| crystal | symmetry | case | functional | remark | computed band-gap energy [eV] | lab value |
|---|---|---|---|---|---|---|
| Sn3STe4Se | P1 | - | HSE06+D3(BJ) | - | 0.00 | - |
| TiS₂ (titanium disulfide) | P6₃mc, no. 186 | (0001) biaxial strain, ε = +2.4% | HSE06+D3(BJ) | - | 0.73 | unstrained TiS2 (CdI2 type, P-3m1): band gap = 0.3 eV (single crystal) |
| Ag₂SrO₂ | C2/c, no. 15 | - | OFR2 | doubtful | 1.58 | - |
| GeSe₂ (germanium diselenide) | R3̄m, no. 166 | - | HSE12s | - | 0.00 | GeSe2 (amorphous): optical gap = 2.24 eV (298 K, approximate) |
| TiPt₄Al₃ | P4/mmm, no. 123 | - | DFT-LDA | - | 0.00 | - |
| PNS | P3₂, no. 145 | - | DSH | - | 4.20 | - |
| GaAlBP₃ | Imm2, no. 44 | - | HSEsol | - | 1.40 | - |
| YFCl₂ | P6₃/mmc, no. 194 | cell parameters taken from YFBr₂ | HSE06+D3 | - | 6.11 | - |
| Se (selenium) | P3₁21, no. 152 | shear strain of +1.5% between the [112̄0] and [0001] directions | HSE06+D3(BJ) | - | 1.11 | unstrained Se (hexagonal (grey, metallic), P3121): band gap = 1.79 eV (300 K) |
| Si₂CGe | P3m1, no. 156 | - | HSEsol+SOC | - | 0.00 | - |
| LaAg₂Sn₂ | I4/mmm, no. 139 | - | HISS | - | 0.00 | - |
| Mg2Sc2Pd | I4/mmm | - | HSE06 hybrid DFT | - | 0.00 | - |
| FrCsRb₂Pt₂H₄ | Amm2, no. 38 | - | HSE06 hybrid DFT | - | 2.11 | - |
| TiHfSb | I4/mmm | - | HSE03 | - | 0.00 | - |
| AgTlSSe | I2₁2₁2₁, no. 24 | - | optB88-vdW | - | 0.00 | - |
| MgCd3Te4 | I-42m | - | AM05 | - | 1.08 | - |
| Cs₂OsO₂F₄ | C2/m, no. 12 | - | r2SCAN meta-GGA | - | 1.65 | - |
| Y3Au2In | P4/mmm | +2% biaxial strain in the (100) plane | HSE06 hybrid DFT | - | 0.00 | - |
| ordered Ga₀.₄Al₀.₆P | C2, no. 5 | cell parameters taken from Ga₂Al₃As₅ | HSE06 hybrid DFT | - | 2.49 | - |
| HfCu₂Al | P6₃/mmc, no. 194 | - | DFT-LDA | - | 0.00 | - |
| Mg₃Hf₂TiIr₃Al₃ | Imm2, no. 44 | - | HSE06 hybrid DFT | - | 1.55 | - |
| BaScLiSSe₂ | Cmcm, no. 63 | +2% biaxial strain in (100), no Poisson relaxation | GW (G0W0 from r2SCAN) | - | 2.67 | - |
| Pt2S3Te | P3m1 | +3% biaxial strain in the (0001) plane | HSE06+D3(BJ) | - | 0.00 | - |
| Mg6NiPtPd4 | I4/mmm | +1.6% uniaxial strain along [001] | DFT (PBEsol) | - | 0.00 | - |